Computed values

When TaCrRa2O6 (space group Fm-3m, cubic) is calculated with r2SCAN+U, the volumetric mass density is 9.51 g/cm3 and the signed distance to the hull of all other phases (positive above) is -37 meV per atom.
We ran r²SCAN on KBH4S4 (space group Cc, monoclinic) and found that its volumetric mass density is 1.53 g/cm3 and its cohesion energy is 3.33 eV per atom.
When BaPtF4 (space group I4/mcm) is calculated with r²SCAN, the volumetric mass density is 6.43 g/cm3, the signed distance to the hull of all other phases (positive above) is 114 meV per atom and the cohesion energy is 4.59 eV per atom.
We ran r²SCAN on cubic perovskite NpBaO3 and found that its volumetric mass density is 8.05 g/cm3.
When CeKCs2Cl6 (space group Fm-3m, cubic) is calculated with r²SCAN, the volumetric mass density is 2.93 g/cm3, the signed distance to the hull of all other phases (positive above) is 20 meV per atom and the cohesion energy is 3.86 eV per atom.
We ran r2SCAN+D4 on AgLiTe2F10 (space group C2/c, monoclinic) and found that its volumetric mass density is 4.74 g/cm3.
When RbNa2Zn3As3 (space group P63/mcm) is calculated with r²SCAN, the volumetric mass density is 4.16 g/cm3, the signed distance to the hull of all other phases (positive above) is 36 meV per atom and the cohesion energy is 2.29 eV per atom.
We ran r2SCAN+U on Fe2Sr3O6 (space group Imm2, orthorhombic) and found that its volumetric mass density is 5.18 g/cm3 and its N(E_F) is 0.06 per eV per atom.